Calculated properties

CCSD(T)//ωB97X-D3(BJ) predicts that the electron-impact fragmentation of GaCl(OH$_2$) gas into the cation Ga(OH$_2$)⁺ and the atomic anion Cl⁻ (remark: not checked against measurements) has a thermochemical threshold E$_{th}$(0 K) of 6.42 eV. r²SCAN ΔSCF on r²SCAN+rVV10 geometries gives a P atom (bonded to 3 H, and to Al of the surface) of intact adsorbed PH3 on amorphous Al2O3 with 7.2 OH per nm² (coverage 0.90 per nm²) (remark: not checked against measurements; one small patch, and a learned potential made the glass; the surface is metastable, as it has a lower form) a P 2p3/2 core-level shift with respect to P bound to 3 H atoms in gaseous PH$_3$ of 0.09 eV, an initial-state part of BE(P 2p3/2) − BE(2p3/2 of P bonded to 3 H in PH$_3$ gas) of 1.26 eV and a screening contribution to the P 2p3/2 binding energy shift with respect to P bound to 3 H atoms in gaseous PH$_3$ of -1.17 eV. ωB97M-V//ωB97X-D3(BJ) gives the gas-phase dissociation SiH2(OEt) → SiH2 + OEt (remark: not checked against measurements; a structure keeps a stray imaginary mode) a BDE at 0 K of 3.54 eV. r²SCAN ΔSCF on r²SCAN+rVV10 geometries predicts that a C atom (bonded to 2 H, C and N; one of 3 alike) of intact adsorbed NEt3 on dried amorphous SiO2, with strained, exposed Si and 1.4 free OH per nm² (coverage 0.69 per nm²) (remark: not checked against measurements; one small patch, and a learned potential made the glass; the surface is metastable, as it has a lower form) has a core-level C 1s binding-energy shift (relative to C bonded to 2 H, N and C in gaseous NEt3) of 1.03 eV, an initial-state part of the C 1s shift (relative to C bonded to 2 H, N and C in gaseous NEt3) of 1.80 eV and a final-state (screening) part of the C 1s shift (relative to C bonded to 2 H, N and C in gaseous NEt3) of -0.77 eV. r2SCAN meta-GGA predicts that CaHgPb [P63/mmc] (r2SCAN structure) has a ρλ along the a axis at constant λ of 19.6 ×10⁻¹⁶ Ω m², a c-axis ρ₀λ figure of merit in the constant-mean-free-path approximation of 28.5 ×10⁻¹⁶ Ω m² and a resistivity scaling figure of merit ρλ (constant-λ approximation, from orientation-averaged σ) of 21.9 ×10⁻¹⁶ Ω m². HSE06 on r²SCAN geometries predicts that GaN in the P63mc structure containing 9.2×10²⁰ zinc impurities per cubic centimeter on 2.08% of the gallium lattice positions (periodically repeated neutral dopants, lattice constants fixed at the undoped r2SCAN values, no SOC) (remark: not checked against measurements) has a Fermi level position below the valence band maximum of the undoped host at the same hole concentration with a jellium background of 0.148 eV. r2SCAN meta-GGA predicts that a Zn atom (bonded to 4 O; 3.90 Å from the defect) at an O vacancy holding one H (charge +1; as H on metal; the missing O was bonded to 1 In and 3 Zn; nearest metals Zn at 1.9 Å, Zn at 2.0 Å, In at 2.4 Å, Zn at 2.8 Å and Zn at 3.1 Å) in a-InZnO (In:Zn = 1:5) (remark: such values missed their lab check; a learned potential made the glass; the sign means little, as η is near 1) has a ⁶⁷Zn quadrupole coupling C_Q (eQV_zz/h) of 15.6 MHz and an asymmetry parameter of the nuclear quadrupole interaction of 0.92. HSE06 band edges on the r²SCAN+rVV10 line-up gives a ferroelectric Pca2_1 Hf$_{0.5}$Zr$_{0.5}$O$_2$(001) film sandwiched between Al(111) electrodes under short-circuit conditions (8 cation planes in the ordered alloy film, lattice mismatch taken up by straining the fcc aluminum, sharp-interface monodomain model, polarization relative to the cubic fluorite parent) (remark: this method missed its lab check; the electrode is strained by up to 6.9%) an E$_C$ − E$_F$ at the interface that the polarisation points away from of 1.90 eV, an n-type Schottky barrier with polarisation pointing towards the interface of 1.92 eV, a Φ$_p$ (P pointing away from the interface) of 3.84 eV and an E$_F$ − E$_V$ at the interface that the polarisation points towards of 3.82 eV. r²SCAN+rVV10 predicts that the reaction N-H* + ZrCp(NMe2)3 → N-Zr(NMe2)3* + CpH (ZrCp(NMe2)3 = (cyclopentadienyl)tris(dimethylamido)zirconium) on NH$_2$/NH-terminated amorphous Si$_3$N$_4$ (4.3 NH$_2$/nm², 4.3 NH/nm²) (simulation cell cross-section 1.16 nm²) (remark: this method missed its lab check on barriers; its edge-sharing tetrahedra may be unusually reactive; one patch of a glass that a learned potential made; the slab has a lower form) has a ΔE‡ (from the adsorbed state) of 1.44 eV and an E$_{TS}$ relative to the separated reactants of 0.35 eV. scalar-relativistic LDA predicts that an isolated pair of neutral Mn and As atoms (lowest electronic state found, head-on collision, by centre-of-mass energy) (remark: not checked against measurements) has a distance of closest approach at 1000 eV of 0.543 angstrom and a distance of closest approach at 3000 eV of 0.3835 angstrom. PBE0-D3(BJ)//ωB97X-D3(BJ) gives gaseous ZrCl2 (name: zirconium dichloride) (remark: the singlet is spin-contaminated, so the true gap is probably about twice this) a ΔE(triplet → singlet) excluding zero-point energy of 0.17 eV. scalar-relativistic PBE0 gives a free pair of neutral molybdenum and gold atoms (lowest state found, E(AB) − E(A) − E(B)) (remark: not checked against measurements) an interaction energy ΔE$_{int}$ at 0.8 Å of 703.0 eV, an interaction energy ΔE$_{int}$ at 0.9 Å of 421.3 eV, an interaction energy ΔE$_{int}$ at 1 Å of 258.0 eV, an interaction energy ΔE$_{int}$ at 1.1 Å of 161.0 eV, an interaction energy ΔE$_{int}$ at 1.2 Å of 102.0 eV and an interaction energy ΔE$_{int}$ at 1.3 Å of 65.34 eV. PBE0-D3(BJ) on r²SCAN+rVV10 geometries gives the reaction Al-O + HF → Al-F + H-O of one molecule with one Al-O bond in amorphous HfAl2O5 (at one 1.82 Å bond picked as typical, with the attacked Al bonded to 5 O, and the leaving O to 3 Al at angles of 98° and 132° to the bond) (remark: a learned potential made the glass; the molecule splits at another bond first; the attacked bond doesn't fully break) a calculated Γ-point electronic gap of the cell in the reaction's final state of 6.63 eV. harmonic transition-state theory on optB88-vdW//rev-vdW-DF2 gives the surface reaction CNH_ads → NH_ads + C$_{ads}$ on Si-terminated WSi$_2$(112) in the tetragonal phase (remark: the same calculation in rev-vdW-DF2 missed its lab check on barriers; the surface itself rearranges; the barrier may be too low, as DFT didn't follow the whole path) a log₁₀ of the forward rate constant k$_f$ (s⁻¹) at 200 °C of 4.3, a log₁₀ of the forward rate constant k$_f$ (s⁻¹) at 300 °C of 5.9, a log₁₀ of the forward rate constant k$_f$ (s⁻¹) at 400 °C of 7.1 and a common logarithm of the rate constant of the back reaction in s⁻¹ per site, at 300 °C and unit coverages of 1.9. RPBE//r²SCAN+rVV10 predicts that the reaction RuCpEt(CO)2 → Ru(C5H5)Et(CO)* + CO* (RuCpEt(CO)2 = dicarbonyl(cyclopentadienyl)(ethyl)ruthenium) on bare Cu(111) (0.88 nm² cell) (remark: r2SCAN+rVV10 missed its lab check on barriers) has a ΔE‡ (from the adsorbed state) of 1.47 eV and an E$_{TS}$ relative to the separated reactants of 1.94 eV. harmonic transition-state theory on RPBE//rev-vdW-DF2 gives the elementary step C$_2$H$_4$* → CH$_2$CH* + H* on the Si-terminated (011) surface of MnP-type RhSi (axes b < a < c) a log₁₀ of the forward rate constant k$_f$ (s⁻¹) at 200 °C of 2.4, a log₁₀ of the forward rate constant k$_f$ (s⁻¹) at 300 °C of 4.2, a log₁₀ of the forward rate constant k$_f$ (s⁻¹) at 400 °C of 5.5, a common logarithm of the rate constant of the back reaction in s⁻¹ per site, at 300 °C and unit coverages of 4.9 and a common logarithm of the reaction probability per molecule striking the surface from the gas at 300 °C of -8.6. HSE06 hybrid DFT gives W$_{\mathrm{Al}}$ in CuAu-I Ga$_{0.5}$Al$_{0.5}$As (ordered alloy, chemical potentials referenced to the elemental phases) (remark: a hybrid suits this metal reservoir poorly; not checked against measurements) a defect formation energy E^f for a mid-gap Fermi level of 3.95 eV, a favored charge state for the Fermi level at the gap center of 1 e, a charge-state +1 formation energy (E$_F$ at the VB maximum) of 3.03 eV, a charge-state 0 formation energy (E$_F$ at the VB maximum) of 4.12 eV and a charge-state -1 formation energy (E$_F$ at the VB maximum) of 5.81 eV. detailed balance with unit sticking on RPBE//rev-vdW-DF2 predicts that Al(CH3)ClI adsorbed on Al-terminated Al3Ta(110) (remark: the same calculation in rev-vdW-DF2 missed its lab check on binding energies) has a log10 k$_{des}$(200 °C) in s⁻¹ of 5.9, a log10 k$_{des}$(300 °C) in s⁻¹ of 7.9 and a log10 k$_{des}$(400 °C) in s⁻¹ of 9.3. r²SCAN-D4/SMD//B3LYP-D4 predicts that the aqueous cleavage of the Si-O bond of Si(CH(CH3)2)(OH)2-OSiH3 (a cluster model of a low-k film or a silane's monolayer) by OH⁻ (associative pathway, 3 additional explicit waters, etchant concentration 1 mol/L) (remark: this method missed its lab check) has a reactant-complex free energy at 25 °C, referenced to the free reactants of -16.3 kJ/mol, a Gibbs energy of activation Δ‡G for TS1 measured from the isolated reactants (formation of the Si-O bond, 25 °C) of 44.2 kJ/mol, a Gibbs free energy of the intermediate (adduct) relative to the separated reactants at 25 °C of 33.1 kJ/mol, a ΔG$_{TS2}$ relative to the free reactants (Si-O breaking, T = 25 °C) of 40.4 kJ/mol and a product-complex free energy at 25 °C, referenced to the free reactants of -14.9 kJ/mol. LAK on r²SCAN geometries predicts that an In atom (neighbours O at 2.11, 2.13, 2.16 and 2.18 Å; nearest metal Zn at 3.03 Å; 5.76 Å from the defect) at an O vacancy (charge +1; the missing O was bonded to 2 In, 1 Ga and 1 Zn; nearest metals In at 2.4 Å, In at 2.4 Å, Zn at 2.5 Å, Ga at 2.7 Å and Ga at 3.2 Å) in amorphous In-Ga-Zn oxide (In:Ga:Zn = 2:1:3) (remark: a learned potential made the glass; it may ionize in a larger cell; this form is never the stable one in HSE06) has a s-projected atomic spin population (PAW sphere) of 0.056 electrons, a p contribution to the atom's net spin in its projector augmented-wave (PAW) sphere of 0.046 electrons and a spin-up minus spin-down d occupation in the atom's PAW sphere of 0.010 electrons. PBE0-D3(BJ)//ωB97X-D3(BJ) gives gaseous CrO2(NH2)2 (name: diamidodioxochromium) (remark: not checked against measurements; the double hybrid and the other functionals disagree) an anion vertical detachment energy of 3.03 eV. r2SCAN meta-GGA predicts that an In atom (bonded to 5 O; 3.94 Å from the defect) at interstitial H (charge +1; as a hydroxyl; nearest metals Ga at 2.4 Å, Zn at 2.4 Å, In at 3.1 Å, Ga at 3.3 Å and Ga at 3.3 Å) in amorphous InGaZnO$_4$ with a low mass density of 5.24 g cm⁻³ (remark: not checked against measurements; a learned potential made the glass; without the cell's charged background, about 0.2 eV higher per unit of positive charge; with the core hole its sign may differ) has an initial-state In 1s core-level shift (CLS) from the mean In binding energy in the defect-free film of 0.09 eV and an initial-state In 1s core-level binding energy shift relative to the same atom in the defect-free structure of 0.30 eV. r2SCAN meta-GGA gives polar orthorhombic (Pca21) Hf0.5Zr0.5O2 with Sc on 6.25% of the cation sites and compensating vacancies on 1.56% of the O sites ((001) film at +2% biaxial strain, one quasi-random Hf15Zr15Sc2O63 cell, lowest unconstrained path found for polarization reversal in 32 formula units) (remark: not checked against measurements; the path passes a structure below both polar states) a polarization switching barrier of 9.0 meV per formula unit. rev-vdW-DF2 with HSE06 band edges predicts that F$_{\mathrm{Te}}$ in rhombohedral Sb$_2$Te$_3$ [R$\bar{3}$m, rhombohedral] (site 3a, first shell 6 × Sb at 3.16 Å on average, μ$_i$ = μ$_i$(elemental)) (remark: an unsure finite-size correction; not checked against measurements) has a defect formation energy E^f for a mid-gap Fermi level of -1.82 eV and a favored charge state for the Fermi level at the gap center of 1 e.